tetragonal V4W3 (I4/mmm) by r2SCAN meta-GGA => elastic constant (C11) 382 GPa, elastic constant (C12) 164 GPa, elastic constant (C13) 184 GPa, elastic constant (C33) 360 GPa, elastic constant (C44) 20.4 GPa, elastic constant (C66) 47.2 GPa
monoclinic CuBrCl (Cm) by r²SCAN+rVV10 => volume 23.1 Å³/atom